[HSE06] Cs3GeSe3 (space group C2/m): computed electronic band gap = 2.52 eV
[r²SCAN, against HSE06's band edges] alpha-dimagnesium silicate, substitutional N impurity at the O site (N_O): donor energy level below the bottom of the conduction band = 5.59 eV, acceptor ionisation energy (EA − EV) = 2.88 eV, defect capture barrier Eb (classical) = 1.31 eV, acceptor PL peak energy = 2.56 eV
[r²SCAN] L21 Co2TiGa(210) slab: electron work function = 4.12 eV
[r²SCAN] Cu15Al4Sn (space group P4/mmm, no. 123): G-modulus = 46 GPa, Young's modulus E = 126 GPa
[r²SCAN] Al2GeTe (space group I-42d, no. 122): electronic dielectric permittivity εel (r2SCAN meta-GGA) = 10.07
[r²SCAN+rVV10] DyZn5 (space group P6/mmm, no. 191): G-modulus = 61 GPa, Young's modulus E = 151 GPa
[the study of adsorption in HSE06 (starting from r²SCAN's structures)] NiIrSi(111) slab (space group F-43m, no. 216): HSE06 adsorption energy of H = -0.558 eV
[HSE06+D3] Ag2In2Se3S (space group C2): computed minimum direct energy gap = 1.16 eV, ρ = 5.70 g/cm3, energy relative to the most stable decomposition products = 3 meV atom⁻¹
[RPBE] NbMoSi4(010) slab (space group P2, no. 3): Ead of H using RPBE = -0.09 eV, Ead of S using RPBE = -1.82 eV, difference in energy of adsorption (H minus S) at the GGA-RPBE level = 1.74 eV
[HSE06] Cd4Ta2O9 (space group P-3c1, no. 165): net spin moment = 0.00 μB/atom
[r²SCAN] ErUN2 (space group P4/mmm) (remark: 4f moments left out): net spin moment = 0.00 μB/atom
[BEEF-vdW] HoPdGa4 (space group Cmcm, no. 63) (remark: 4f levels left out): computed electronic band gap = 0.00 eV